{"formula": "InAu₃O₂", "sg": "R3̄m", "xc": "SevenNet-0 (machine-learned potential)", "remark": "doubtful: it relaxed to a cell whose proportions differ from the given one's by over 8%", "average volume per atom [Å3/atom]": 19.5}